Y2NiRh (space group Fm-3m, #225) | r²SCAN | net spin moment: 0.00 μ_B/atom
Ru2Sb (space group Fm-3m, #225), no spin | r2SCAN+rVV10 | formation energy from the elements: 0.44 eV/atom
TiPt4InSi (space group P4/mmm) | r²SCAN | net spin moment: 0.00 μ_B/atom
Na5Hg3 (space group P63/mcm) | PBE | formation energy from the elements: -0.21 eV/atom
KOH·2H2O (space group P4mm, #99) | PBEsol, Reuss's bound at 300 K | PBEsol Reuss bulk modulus K_R at room temperature: 10.7 GPa
Ba2ScIrO6 (space group Fm-3m, #225) | r²SCAN | formation energy from the elements: -2.64 eV/atom
CuBe2BS4 (space group Pmn2_1, #31) | PBE | net spin moment: 0.00 μ_B/atom
Li3AgF5 (space group R-3c, #167) | r²SCAN | formation energy from the elements: -2.33 eV/atom
BaSi2S5 (space group C2) | r2SCAN+rVV10 | net spin moment: 0.00 μ_B/atom
CrO (space group R-3m, #166) | r²SCAN | volumetric mass density: 4.99 g cm⁻³ | formation energy ΔE_cp relative to the most competing phases: 111 meV per atom | atomisation energy per atom: 5.08 eV/atom | DOS at E_F: 0.02 per eV per atom
RbMn2CuP2 (space group I4/mmm, #139) | r²SCAN | computed energy band gap: 0.94 eV
Li2PtIrTe4 (space group P-3m1, #164) | r²SCAN | largest site-resolved magnetic moment: 0.23 μ_B | magnetization: 0.00 T | magnitude of the spin polarisation P at the Fermi energy: 0.0 % | ferromagnetic stabilization energy relative to the lowest competing magnetic order: -2 meV per magnetic atom
RbNi(SeH)Se (space group P2_1/m, #11), gap: HSE06, wavelength: 510, thickness: 500 | r2SCAN+rVV10 | computed Kane energy E_P of the lowest direct interband transition: 0.00 eV
ordered GeTe0.75Se0.25 (space group R3m, #160) | r2SCAN+rVV10 | net spin moment: 0.00 μ_B/atom
MnCoSb (space group P-43m) | r²SCAN | volume: 16.8 Å³ per atom
Rb4Au7Sn2 (space group R-3m, #166) | r²SCAN | formation energy from the elements: -0.39 eV/atom